Computed values

Calculations on the gas-phase reaction S(NMe2) → S + NMe2 with a collision-limit estimate on ωB97M-V//PBE0-D3(BJ) (remark: not checked against measurements) yield a log10 of an upper bound on the high-pressure rate constant in s⁻¹ at 200 °C of -18.5, a log10 of an upper bound on the high-pressure rate constant in s⁻¹ at 300 °C of -12.3 and a log10 of an upper bound on the high-pressure rate constant in s⁻¹ at 400 °C of -7.9.

Calculations on interstitial W in cubic AsB in #216 (under the most favourable growth conditions for the dopant, Δμ_W = -0.61 eV relative to the elemental phase) with r²SCAN with HSE06 band edges (remark: a lower state may be missing; not checked against measurements) yield a defect formation energy ΔH$_{D}$,q (q = +2, E$_{F}$ = E$_{V}$) of 6.18 eV, a defect formation energy ΔH$_{D}$,q (q = +1, E$_{F}$ = E$_{V}$) of 6.34 eV, a defect formation energy ΔH$_{D}$,q (q = 0, E$_{F}$ = E$_{V}$) of 7.04 eV, a defect formation energy ΔH$_{D}$,q (q = -1, E$_{F}$ = E$_{V}$) of 8.98 eV and a defect formation energy at mid-gap of 7.04 eV.

Calculations on the surface step Ir(CH$_{2}$CHCH$_{2}$)$_{2}$* + O* → Ir(CH$_{2}$CHCH$_{2}$)(CH$_{2}$CCH$_{2}$)* + OH* on the (111) face of iridium with harmonic transition-state theory on rev-vdW-DF2 (remark: this method missed its lab check on barriers; the barrier may be far too high, as the path may not begin at the reactant's lowest pose) yield a log10 of the forward rate constant in s⁻¹ at 200 °C, per site at unit coverages of -1.1, a log10 of the forward rate constant in s⁻¹ at 300 °C, per site at unit coverages of 1.5, a log10 of the forward rate constant in s⁻¹ at 400 °C, per site at unit coverages of 3.2 and a log10 of the reverse reaction rate per site in s⁻¹ at unit coverages and 300 °C of 1.1.

With LAK on r²SCAN geometries, we obtain for an O atom (bonded to 1 Ga and 3 Zn; 3.26 Å from the defect) at an O vacancy (charge 0; the missing O was bonded to 1 In, 1 Ga and 2 Zn; nearest metals Ga at 1.7 Å, Zn at 1.9 Å, Zn at 2.0 Å, In at 2.9 Å and Ga at 3.2 Å) in amorphous In-Ga-Zn oxide (In:Ga:Zn = 4:2:3) (remark: such values missed their lab check; a learned potential made the glass) a ¹⁷O quadrupolar coupling constant C_Q of 2.31 MHz.

With optB88-vdW//r²SCAN+rVV10, we obtain for the reaction [CH3S]* + Hf(NMe2)4 → NMe2* + [CH3S]Hf(NMe2)3 (Hf(NMe2)4 = tetrakis(dimethylamido)hafnium) at a full inhibitor layer of methanethiol (bound by MeSH + OH* → CH3S* + H2O; 3.3 per nm²), less one molecule per cell, on a-HfO$_{2}$ (6.7 OH/nm²) (cell footprint 1.19 nm²) (remark: not checked against measurements; in the adsorbed product the ligand only bridges to the surface; one patch of a glass that a learned potential made) a reaction energy before product desorption, relative to the separated reactants of -1.14 eV.

With GGA-PBEsol, we obtain for the coincidence interface of tetragonal MoSi2(110) with Ti(0001) (domain matching at 4:9 surface unit cells, 0.1° twist, Ti carrying strains of 2.8% and 2.5%) (remark: the same calculation in r2SCAN missed its lab check; an idealized interface; its electronic or magnetic state is unsure) an interfacial adhesion energy of 4.27 J m⁻².

Calculations on the coincidence interface of CoAl(110) with Si-terminated 3C-SiC(111) (surface cell ratio 8:11, misorientation 12.4°, ε1 = 3.1% and ε2 = -3.3% in SiC) with r²SCAN+rVV10 (remark: the same calculation in r2SCAN missed its lab check; an idealized interface; the interface was relaxed in a higher electronic state; its electronic or magnetic state is unsure) yield an interfacial adhesion energy of 3.80 J m⁻².

With optB88-vdW//rev-vdW-DF2, we obtain for the reaction Ta((CH3)3CN)(N(CH3)2)3(NH2)* → Ta((CH3)3CN)(HN(CH3)2)(N(CH3)2)2(NH)* on N-terminated ε-TaN(10-11) (remark: the same calculation in rev-vdW-DF2 missed its lab check) an activation energy from the adsorbed reactant of 1.33 eV.